* Ta4CuGa in I422: TM (remark: doubtful: it includes the strain energy of another functional's geometry) formation energy from the elements -0.16 eV/atom
* YHTeSe in Pm, #6: HSE06+D3 theoretical Eg 1.68 eV
* ordered Sn₀.₅Ge₂.₅C in R3m, #160, biaxially strained by +1.5% in the (0001) plane, cell otherwise fixed: TM D(E) averaged from about 0.2 eV below to about 0.2 eV above EF 0.093 states/eV per atom
* ZnTiHf in P4/nmm, #129: MACE-MPA-0 (machine-learned potential) K0 106 GPa